- orthorhombic Sn$_{2}$SbVO$_{6}$ [Pmm2]: SevenNet-0 (machine-learned potential) (remark: doubtful: it relaxed to a cell whose proportions differ from the given one's by over 8%) lowest optical phonon frequency at Γ (imaginary shown as negative) -297.6 1/cm
- rhombohedral ordered AlAs$_{0.5}$Sb$_{0.5}$ [R3m], shear strain of +6.75% between the [1$\bar{1}$00] and [0001] directions: DFT (PBE) lowest optical phonon frequency at Γ (imaginary shown as negative) 58.14 1/cm
- tetragonal YAlN$_{2}$ [P$\bar{4}$m2]: DFT (PBE) lowest optical phonon frequency at Γ (imaginary shown as negative) 235.4 1/cm, mean clamped-ion dielectric constant 6.341, orientationally averaged refractive index in the long-wavelength limit 2.518, extraordinary minus ordinary refractive index 0.077
- GaAlNSb [P3m1]: PET-OMat-S (machine-learned potential) lowest optical phonon frequency at Γ (imaginary shown as negative) 67.88 1/cm
- trigonal CaMg$_{2}$As$_{2}$ [P$\bar{3}$m1]: RPBE lowest optical phonon frequency at Γ (imaginary shown as negative) 101.8 1/cm
- orthorhombic Ag$_{6}$ZnSi [Pmm2]: DFT (PBE) lowest optical phonon frequency at Γ (imaginary shown as negative) 51.46 1/cm
- Al3PAsSb [P3m1]: PET-OMAD-S+D3(BJ) (machine-learned potential) lowest optical phonon frequency at Γ (imaginary shown as negative) 49.83 1/cm
- C15 NaAu$_{2}$: DFT-LDA lowest optical phonon frequency at Γ (imaginary shown as negative) 58.30 1/cm
- α-PbO: DFT-LDA lowest optical phonon frequency at Γ (imaginary shown as negative) 87.15 1/cm
- hexagonal close-packed Ti, under uniaxial strain of +1.5% in the [1$\bar{1}$00] direction, other dimensions fixed: PET-OMAD-S (machine-learned potential) lowest optical phonon frequency at Γ (imaginary shown as negative) 82.58 1/cm
- trigonal Sn$_{2}$GeSe$_{6}$ [P$\bar{3}$1m], +2.4% isotropic strain within the (0001) plane: DFT-LDA lowest optical phonon frequency at Γ (imaginary shown as negative) 52.41 1/cm
- trigonal ordered HgS$_{0.5}$Se$_{0.5}$ [P3m1], +1.2% isotropic strain within the (0001) plane: DFT-LDA lowest optical phonon frequency at Γ (imaginary shown as negative) 19.76 1/cm
- monoclinic NaOH: DFT (PBE) (remark: doubtful) lowest optical phonon frequency at Γ (imaginary shown as negative) -188.8 1/cm
- WMoO4 [P-6m2], +1% uniaxial strain along [1-100], other dimensions held: PBE+D3(BJ) lowest optical phonon frequency at Γ (imaginary shown as negative) 23.44 1/cm
- Mg2TiSiO6 [R3]: DFT (PBEsol) lowest optical phonon frequency at Γ (imaginary shown as negative) 239.5 1/cm
- antifluorite Rb$_{2}$Se, +1.6% isotropic strain within the (110) plane: r²SCAN+D3(BJ)-ATM lowest optical phonon frequency at Γ (imaginary shown as negative) 75.99 1/cm, mean clamped-ion dielectric constant 3.102, orientationally averaged refractive index in the long-wavelength limit 1.761
- tetragonal Cu$_{2}$ZnSnS$_{4}$ [I$\bar{4}$]: PET-OMat-S (machine-learned potential) lowest optical phonon frequency at Γ (imaginary shown as negative) 72.35 1/cm
- marcasite-type RuP$_{2}$ [Pnnm], under uniaxial strain of +3% in the [100] direction, other dimensions fixed: DFT (PBEsol) lowest optical phonon frequency at Γ (imaginary shown as negative) 184.9 1/cm
- BiTeCl [P63mc], +2% biaxial strain in the (0001) plane: r²SCAN+rVV10 lowest optical phonon frequency at Γ (imaginary shown as negative) 20.32 1/cm
- MoS$_{2}$, nanosheet, uniaxially strained in-plane by +1%, normal to a shortest lattice vector: SevenNet-l3i5 (machine-learned potential) lowest optical phonon frequency at Γ (imaginary shown as negative) 244.6 1/cm
- body-centered tetragonal ZnO, pressure: 1.5 GPa: DFT (PBEsol) lowest optical phonon frequency at Γ (imaginary shown as negative) 28.23 1/cm
- tetragonal LiInO$_{2}$ [P4/nmm], +1.5% biaxial strain parallel to (001), zero out-of-plane strain: PBE+D3(BJ) lowest optical phonon frequency at Γ (imaginary shown as negative) 42.72 1/cm
- cubic CoCaCr$_{4}$O$_{8}$ [F$\bar{4}$3m]: rigid-ion Morse (force field) (remark: not the ground state) lowest optical phonon frequency at Γ (imaginary shown as negative) 155.3 1/cm
- rhombohedral ScIn$_{2}$GaO$_{6}$ [R3], -3.6% biaxial strain parallel to (0001), zero out-of-plane strain: SevenNet-l3i5 (machine-learned potential) lowest optical phonon frequency at Γ (imaginary shown as negative) 139.8 1/cm
- ScInN2 [P4/mmm], +1% uniaxial strain along [001]: PET-MAD-S 1.6 (machine-learned potential) lowest optical phonon frequency at Γ (imaginary shown as negative) 169.0 1/cm
- orthorhombic Ca$_{2}$ZrGeO$_{6}$ [Amm2]: r²SCAN+rVV10 lowest optical phonon frequency at Γ (imaginary shown as negative) 75.71 1/cm
- GaAlN2 [R3m]: PET-MAD-S 1.6 (machine-learned potential) lowest optical phonon frequency at Γ (imaginary shown as negative) 186.7 1/cm
- tetragonal ordered Hg$_{0.5}$Zn$_{0.5}$Te [P$\bar{4}$m2], [110] axis strained uniaxially by -2.25%: DFT (PBE) lowest optical phonon frequency at Γ (imaginary shown as negative) 29.33 1/cm
- monoclinic CoNi$_{3}$GeSi$_{3}$ [Pm]: PET-OMat-S (machine-learned potential) lowest optical phonon frequency at Γ (imaginary shown as negative) 137.1 1/cm
- Sr2TiNbO6 [P4/mmm]: MACE-MPA-0 (machine-learned potential) lowest optical phonon frequency at Γ (imaginary shown as negative) -71.09 1/cm
- orthorhombic CrMnTe$_{2}$ [Pmma], initial space group: Pmma: MACE-MPA-0 (machine-learned potential) (remark: doubtful: it relaxed to a cell whose proportions differ from the given one's by over 8%) lowest optical phonon frequency at Γ (imaginary shown as negative) 51.58 1/cm
- orthorhombic ordered In$_{0.75}$Ga$_{0.25}$Se [Cmmm]: DFT (PBEsol) lowest optical phonon frequency at Γ (imaginary shown as negative) 48.63 1/cm